Calculated properties

r2SCAN gives an In atom (bonded to 4 O; 3.89 Å from the defect) at an O vacancy (charge +2; the missing O was bonded to 2 In and 1 Ga; nearest metals In at 2.2 Å, Ga at 2.5 Å, Zn at 3.2 Å, Zn at 3.3 Å and In at 3.3 Å) in amorphous In-Ga-Zn oxide (In:Ga:Zn = 5:1:6) (remark: not checked against measurements; a learned potential made the glass; includes a lasting rearrangement of the glass; without the cell's charged background, about 0.2 eV higher per unit of positive charge; with the core hole its sign may differ) a ΔEB(In 1s, initial state) with respect to the pristine-film In average of 0.46 eV and an initial-state In 1s core-level binding energy shift relative to the same atom in the defect-free structure of -0.12 eV.
r2SCAN+rVV10//rev-vdW-DF2 predicts that the reaction Ru(tmm)(CO)3* → Ru(CO)3* + tmm* on Ru(0001) precovered with 10.1 O per nm² (1.59 nm² cell, tmm: trimethylenemethane) (remark: the same calculation in rev-vdW-DF2 missed its lab check on clean surfaces' barriers; the barrier may be far too high, as the path may not begin at the reactant's lowest pose; DFT didn't follow the whole path) has an activation energy from the adsorbed reactant of 1.97 eV and an ETS − E(gas-phase reactant) of -0.06 eV.
r2SCAN gives a carbon-on-silicon antisite paired with carbon-site fluorine in 4H-carborundum (4H polytype, charge +3, Cs symmetry, local vibrational mode: the 2nd highest of 2) (remark: may lie within the host's longitudinal optical band) a proportion of the vibrational mode's kinetic energy localised on the carbon of the defect of 0.50, a fractional contribution to the mode kinetic energy from one C neighbor 1.53 Å from the defect's C of 0.13, a kinetic-energy fraction of the mode carried by the higher-contributing of 2 C atoms 1.52 Å from the defect's C of 0.10, a fraction of the mode's kinetic energy on a C atom 1.52 Å from the defect C (smaller fraction of 2 such atoms) of 0.09 and an angle of the mode eigenvector to the crystallographic c axis at the defect's carbon atom of 19 deg.
LAK on r2SCAN geometries gives an O atom (bonded to 1 In and 2 Ga at 1.81 to 2.05 Å) in low-density amorphous InGaZnO4 (4.75 g/cm³) (defect-free, melt-quenched sample 1) (remark: such values missed their lab check; a learned potential made the glass) a NQCC C_Q for ¹⁷O of 4.08 MHz.
PBE0-D3(BJ)//ωB97X-D3(BJ) predicts that dissociative ionization of gas-phase VO(OH) by electron impact to give V(OH)⁺ + O + 2e⁻ (remark: not checked against measurements) has a thermodynamic threshold energy at 0 K of 13.02 eV.
r2SCAN-D4//ωB97X-D3(BJ) gives gaseous TiF(NH2) (name: amidofluorotitanium) (remark: not checked against measurements) a vertical IE of 7.19 eV, an AIE of 7.01 eV, an electron affinity (vertical) of 0.47 eV, an adiabatic electron affinity of 0.50 eV and a VDE of the anion of 0.54 eV.
PBE0-D3(BJ) gives gaseous [ZrBr4]2 a closest Zr-Br separation between the central atom and its ligands of 2.452 Å, a longest Zr-Br bond length, centre to ligand of 2.786 Å, an intrinsic atomic orbital charge on the central Zr of 1.06 e, a central-atom Zr charge from Bader charge analysis of 2.23 e and an interatomic distance between the two central atoms of 4.129 Å.
rev-vdW-DF2 gives POF3* → PF3* + O* on Mo(110) (remark: not checked against measurements) an energy change of the surface reaction, each species adsorbed on its own of -1.27 eV.
r2SCAN+rVV10//rev-vdW-DF2 predicts that the surface dissociation step CH3C(CH)NH2* + * → CH3C(CH)NH* + H* on Al/Ni-terminated NiAl(110) (remark: the same calculation in rev-vdW-DF2 missed its lab check) has an activation energy from the adsorbed reactant of 0.64 eV.
scalar-relativistic PBE0 predicts that the isolated neutral Cu–Se diatomic system (lowest-energy electronic solution found, vs. two non-interacting atoms) (remark: not checked against measurements) has an interatomic potential energy U(r) at r = 0.25 Å of 10055.8 eV, an interatomic potential energy U(r) at r = 0.3 Å of 6639.7 eV, an interatomic potential energy U(r) at r = 0.35 Å of 4388.0 eV, an interatomic potential energy U(r) at r = 0.4 Å of 2996.4 eV, an interatomic potential energy U(r) at r = 0.45 Å of 2132.1 eV and an interatomic potential energy U(r) at r = 0.5 Å of 1560.8 eV.
r2SCAN predicts that oxygen-site fluorine paired with a germanium vacancy defect in α-quartz germanium oxide (ground-state configuration in each charge state) (remark: not checked against measurements) has a relaxation volume in charge state 0 of -13.0 Å^3.
LAK ΔSCF on r2SCAN geometries predicts that an In atom (with a share of the trapped electrons; neighbours O at 2.07, 2.17 and 2.18 Å; nearest metal In at 2.97 Å; 4.15 Å from the defect) at interstitial H (charge -1; as a hydroxyl; nearest metals Zn at 2.4 Å, Zn at 2.5 Å, In at 2.6 Å, In at 2.8 Å and In at 3.0 Å) in amorphous In-Ga-Zn oxide (In:Ga:Zn = 2:1:1) (remark: not checked against measurements; a learned potential made the glass; metals trap two of the electrons, and in HSE06 such forms are almost never as stable as charge +1; without the cell's charged background, about 0.2 eV higher per unit of positive charge) has a XPS chemical shift ΔEb of the In 3d level relative to its mean in the defect-free film of -0.40 eV.
r2SCAN+rVV10 with HSE06 band edges gives an aluminum interstitial defect in wurtzite cadmium(II) sulfide (remark: a lower state may be missing; the guest may have taken a host atom's site; an unsure finite-size correction; a charge may not be stable) a charge-state transition level (2+/3+) referenced to the VBM of 1.47 eV and a charge-state transition level (2+/3+) under the CBM of 0.76 eV.
r2SCAN-D4//ωB97X-D3(BJ) gives the gas-phase ion-pair formation e⁻ + AlMe(NCO) → AlMe⁺ + NCO⁻ + e⁻ (remark: not checked against measurements) a thermodynamic threshold energy at 0 K of 8.20 eV.
harmonic transition-state theory on optB88-vdW//rev-vdW-DF2 gives the reaction Ta(NH3)Cp(CO)* → TaCp(CO)* + NH3* on N-terminated ε-TaN(10-11) (remark: the same calculation in rev-vdW-DF2 missed its lab check on barriers; the barrier may be far too high, as the path may not begin at the reactant's lowest pose) a log₁₀ of the forward rate constant kf (s⁻¹) at 200 °C of 9.0, a log₁₀ of the forward rate constant kf (s⁻¹) at 300 °C of 10.0, a log₁₀ of the forward rate constant kf (s⁻¹) at 400 °C of 10.6 and a common logarithm of the rate constant of the back reaction in s⁻¹ per site, at 300 °C and unit coverages of 0.4.
PBE0-D3(BJ) on r2SCAN+rVV10 geometries predicts that the reaction Ca-O + H2O → Ca-OH + H-O of one molecule with one Ca-O bond in CaMgSi2O6 with an amorphous structure (at one 2.36 Å bond picked as typical, with the attacked Ca bonded to 6 O, and the leaving O to 1 Si, 1 Mg and 1 Ca at angles of 104° and 129° to the bond) (remark: not checked against measurements; a learned potential made the glass; other bonds change too; the search is unsure in glasses with a metal) has an initial-state energy (molecule next to the bond) referenced to the free gas and the bare glass of -0.97 eV.
HSE06-D3(BJ)//r2SCAN+rVV10 predicts that the reaction O-Ru(C5H5)* + H2 → O-RuH* + CpH (co-reactant's ligand exchange; following O-H* + RuCp2 → O-Ru(C5H5)* + CpH; the grafted Ru is bonded to one O and one OH of the surface) on SiO2(101) surface (α-cristobalite) bearing 4.9 OH/nm² as single silanols (A = 1.63 nm² per surface cell) (remark: not checked against measurements) has a binding energy before reaction (negative if bound) of -0.37 eV, a ΔE_rxn from the separated reactants to the separated products of 2.68 eV, an energy of the separated products relative to the separated reactants, at the best site found of 2.53 eV, a pre-desorption reaction energy, from separated reactants to adsorbed products of 0.21 eV and a ΔE_des of the gaseous product of 2.47 eV.
B3LYP-D4/C-PCM predicts that the third transition state in the aqueous cleavage of the Si-O bond of Si(OH)3-OB(OH)2 (a cluster model of borosilicate glass) by water (3 further explicit waters, in pure water, associative path; at this point: Si-O breaks and H transfer) has a length of the Si–O bond to the leaving group of 1.899 Å and an imaginary frequency magnitude of 677 cm⁻¹.
HSE06-D3(BJ) on r2SCAN+rVV10 geometries predicts that one Ar atom on free-standing pristine monolayer InSe (noncovalently adsorbed) has a calculated Γ-point energy gap Eg in a supercell with 64 sheet atoms of 2.51 eV.
LAK on r2SCAN geometries gives an O atom (bonded to 2 In and 2 Zn; 3.34 Å from the defect) at an O vacancy (charge 0; the missing O was bonded to 2 In and 2 Zn; nearest metals In at 1.5 Å, Zn at 1.9 Å, In at 2.6 Å, Zn at 3.0 Å and Zn at 3.0 Å) in amorphous oxide of In and Zn in the atomic ratio 1:2 (remark: such values missed their lab check; a learned potential made the glass) a NQCC C_Q for ¹⁷O of 2.05 MHz.
HSE06 (relaxed in HSE06) predicts that interstitial H in amorphous In-Ga-Zn oxide (In:Ga:Zn = 2:2:1) (168-atom sample no. 8, Fermi level at the conduction band minimum, against ½H2) (remark: a learned potential made the glass; not checked against measurements) has an E_f at the most stable site (q = +1) of -0.86 eV, a lowest formation energy over sites at charge -1, considering only hydride configurations at -1 of 0.63 eV and a formation energy E_f at the most favorable site for OH with two neighboring trapped electrons at charge -1 of 0.27 eV.
harmonic transition-state theory on optB88-vdW//rev-vdW-DF2 gives Al(N(CH3)2)(C2H5)* → Al(C2H5)* + N(CH3)2* on Al3Sc(111) (mixed Al/Sc termination) (remark: the same calculation in rev-vdW-DF2 missed its lab check on barriers; the saddle has no imaginary mode on a rigid slab) a log₁₀ of the forward rate constant kf (s⁻¹) at 200 °C of 6.0, a log₁₀ of the forward rate constant kf (s⁻¹) at 300 °C of 7.3, a log₁₀ of the forward rate constant kf (s⁻¹) at 400 °C of 8.3 and a common logarithm of the rate constant of the back reaction in s⁻¹ per site, at 300 °C and unit coverages of 10.4.
scalar-relativistic LDA gives an isolated pair of neutral Ga and Sb atoms (lowest electronic state found, head-on collision, by centre-of-mass energy) (remark: not checked against measurements) a closest-approach distance at 1 eV of 1.857 Å, a closest-approach distance at 3 eV of 1.763 Å, a closest-approach distance at 10 eV of 1.585 Å, a closest-approach distance at 30 eV of 1.366 Å, a closest-approach distance at 100 eV of 1.107 Å and a closest-approach distance at 300 eV of 0.883 Å.
B2GP-PLYP-D3(BJ)//ωB97X-D3(BJ) predicts that O atom loss from gaseous MoOClI to form MoClI (remark: not checked against measurements) has a bond dissociation energy D_0 of 6.88 eV.